Tl4Nb2S11 (010) (No. 2), S-terminated, with Tl, S, S, S, Nb and S beneath, from the bulk band edges / r2SCAN+rVV10 / E_vac − E_CBM 3.7 eV
Bi12TiO20 (110) (No. 197), terminated by half a layer of Bi, with 3 O beneath, from the bulk band edges / DFT-r2SCAN / E_vac − E_CBM 2.8 eV
ZnAlAsS (R3m), As on S's site / r2SCAN with HSE06 band edges (remark: further charges may be stable) / unpaired-electron count n_unp at a net charge of 0 1 / unpaired-electron count n_unp at a net charge of -1 0.00
InAsS3 (No. 36), Mg_In / r2SCAN+rVV10 with HSE06 band edges / (0/-1) charge transition level above the VBM 0.01 eV / (0/-1) charge transition level below the CBM 1.49 eV
Tl4S3 (100) (No. 14), S-terminated, with 2 Tl beneath, from the bulk band edges / DFT-HSE06 / E_vac − E_CBM 3.2 eV
Sb4Se3S3 (P21/m), S vacancy, site 2e at 0.06 0.25 0.88 / DD-RSH-CAM (remark: further charges may be stable) / (+2/-2) charge transition level above the VBM 1.15 eV / (+2/-2) charge transition level below the CBM 0.36 eV
BaCaAu3 (Cmcm), (001) surface, ending in BaCaAu3 over BaCaAu3 / DFT-r2SCAN / vertical relaxation of surface barium (negative towards the centre of the slab) -0.10 Å / vertical relaxation of surface calcium (negative towards the centre of the slab) -0.25 Å
gallium nitride (GaN), migration of the Cl interstitial, q=+1 / DFT-r2SCAN / 3D migration barrier 1.03 eV
niobium tin carbide MAX phase / DFT-r2SCAN / theoretical E_g 0.0 eV [lab value: band gap = 0 eV (a metal, no gap)]
pseudocubic Si3P4 (No. 215), S_P, defect formation energy minimized over growth conditions / r2SCAN with HSE06 band edges (remark: further charges may be stable) / energy of formation for net charge +1 with the electron chemical potential at the VBM 0.12 eV / energy of formation for net charge 0 with the electron chemical potential at the VBM 1.09 eV
Hf3TiO8 (No. 2), Cr_Hf, 2i site at (0.22, 0.79, 0.77) / DFT-HSE06 / (-1/-2) charge transition level above the VBM 3.75 eV / (-1/-2) charge transition level below the CBM 0.91 eV
Mn2SnS6 (No. 12) / r2SCAN+rVV10 / energy per unit area required to peel a layer from the bulk 18.2 meV/Å² / E_exf 63 meV atom⁻¹ / IE (monolayer) 6.47 eV